Ge(100)-(2×1), with one SH and one H on each dimer, and every SH on the same side of the row, recoil ejection of SH from the surface, kick along the outward normal to the group SH as a whole, which has 1 S-Ge bond to the surface and whose S lies 0.23 Å below the highest atom, 1.28 nm² cell at 0 K, one trajectory after a recoil of 3.325 eV | r²SCAN molecular dynamics | maximum slab-atom displacement d_max as the SH clears the surface: 0.54 Å
diamond(111), with one H on each top C atom, recoil ejection of CH from the surface, T = 0 K, supercell area 0.88 nm², one trajectory following a 15.74 eV outward normal recoil of the whole CH species, with its C atom 1.10 Å deeper than the topmost atom and 3 C–C bonds to the surface | r²SCAN molecular dynamics | maximum slab-atom displacement d_max as the CH clears the surface: 0.15 Å
HCl-modified H:Si(100)-(2×1) (2.5 added HCl/nm², originally one H per dimer atom), recoil ejection of SiHCl2 from the surface, SiHCl₂ with 1 Si-Si bond to the surface given 4.356 eV of translational energy straight out along the normal, its Si starting 1.08 Å under the highest atom, single run in a 1.18 nm² cell at 0 K | r²SCAN molecular dynamics | maximum slab-atom displacement d_max as the SiHCl₂ clears the surface: 0.31 Å
α-quartz SiO2(0001) with 9.7 geminal silanols per nm², recoil ejection of Si(OH)2 from the surface, kick along the outward normal to the group Si(OH)2 as a whole, which has 2 Si-O bonds to the surface and whose Si lies 1.00 Å below the highest atom, 1.44 nm² cell at 0 K, one trajectory after a recoil of 17.04 eV | r²SCAN molecular dynamics (remark: may be off, as the trajectory didn't conserve energy well) | maximum slab-atom displacement d_max as the SiO(OH)₂ clears the surface: 2.08 Å
initially bare Cu(111), then modified (added Cl: 1.5 per nm²), recoil ejection of CuCl from the surface, kick along the outward normal to the group CuCl as a whole with ligands that it shared with its neighbours, which has 9 Cu-Cu and 2 Cl-Cu bonds to the surface and whose Cu lies 1.84 Å below the highest atom, 0.66 nm² cell at 0 K, one trajectory after a recoil of 4.85 eV | r²SCAN molecular dynamics | maximum slab-atom displacement d_max as the CuCl clears the surface: 0.17 Å
Si₀.₅Ge₀.₅(100)-(2×1):H surface (initially one H per dimer atom) with HF added at a coverage of 0.8 nm⁻², recoil ejection of GeH2 from the surface, kick along the outward normal to the group GeH2 as a whole, which has 1 Ge-Si and 1 Ge-Ge bonds to the surface and whose Ge lies 1.38 Å below the highest atom, 1.22 nm² cell at 0 K, one trajectory after a recoil of 5.391 eV | r²SCAN molecular dynamics | maximum slab-atom displacement d_max as the GeH₂ clears the surface: 0.41 Å
fluorinated α-Al2O3(1-102), with 8.2 terminal F and 8.2 bridging F per nm², recoil ejection of AlF from the surface, kick along the outward normal to the group AlF as a whole with ligands that it shared with its neighbours, which has 5 Al-O and 2 F-Al bonds to the surface and whose Al lies 3.19 Å below the highest atom, 1.22 nm² cell at 0 K, one trajectory after a recoil of 21.16 eV | r²SCAN molecular dynamics | maximum slab-atom displacement d_max as the AlF₃ clears the surface: 1.60 Å